Computed values

Calculations on SnZnK2Te4 (No. 121) with HSE06 yield a calculated bandgap of 1.4 eV.
With r²SCAN, we obtain for MgPdTe (Pnma) a calculated bandgap of 0.1 eV.
With r2SCAN+rVV10, we obtain for VTaB4 (No. 191) a calculated bandgap of 0.0 eV.
Calculations on Cd2GeSe4 (No. 82) with G0W0 with spin-orbit coupling yield a calculated bandgap of 2.0 eV.
With HSE06, we obtain for PtMg31C48 (No. 8) a calculated bandgap of 2.0 eV.
With r²SCAN, we obtain for Al15MoC8 (No. 156) a calculated bandgap of 0.0 eV.
Calculations on CdMgSe2 (No. 115) with HSE06 yield a calculated bandgap of 2.5 eV.
Calculations on rock salt magnesium monosulfide with HSE06 yield a calculated bandgap of 3.8 eV.
With HSE06, we obtain for InGaTe (R-3m) a calculated bandgap of 0.0 eV.
With HSE06+D3, we obtain for Ta3SI4Cl3 (P3m1) a calculated bandgap of 1.7 eV.
With r2SCAN+U, we obtain for MnCeRb2O4 (No. 10) a calculated bandgap of 1.5 eV.
Experimentally, PtS (P42/mmc) has an optical gap of 0.8 eV (298 K). Calculations on PtS (P42/mmc) with r²SCAN yield a calculated bandgap of 0.8 eV.
Calculations on In2SiS3 (P-1) with evGW0 yield a calculated bandgap of 2.4 eV.
Calculations on NaCu11(PO4)4 (Cm) with r2SCANh yield a calculated bandgap of 1.8 eV.
Calculations on ZrSr4N4 (No. 2) with HSE06 yield a calculated bandgap of 1.8 eV.
Calculations on HgCdTeSe (R3m) with HSE06+D3 yield a calculated bandgap of 0.5 eV.
With HSE06, we obtain for dicalcium germanate (Ca2GeO4) (No. 74) a calculated bandgap of 5.0 eV.
Calculations on TiSr4N4 (No. 2) with G0W0 with spin-orbit coupling yield a calculated bandgap of 2.0 eV.
In experiments on Bi12SiO20 (I23), the band gap is 3.25 eV (298 K). Calculations on bismuth silicon oxide (Bi12SiO20) (No. 197) with DD-RSH-CAM with spin-orbit coupling yield a calculated bandgap of 3.9 eV.
With HSE06, we obtain for GaTiTaO6 (P42nm) a calculated bandgap of 3.5 eV.
Calculations on AlGa3P4 (No. 121) with an optimally tuned hybrid with spin-orbit coupling yield a calculated bandgap of 2.4 eV.
With HSE06, we obtain for scandium pyrosilicate (Sc2Si2O7) (No. 2) a calculated bandgap of 6.6 eV.
Calculations on BeMgO2 (No. 122) with r²SCAN yield a calculated bandgap of 5.5 eV.
With r2SCANh, we obtain for ScBi3Si6O18 (No. 143) a calculated bandgap of 5.0 eV.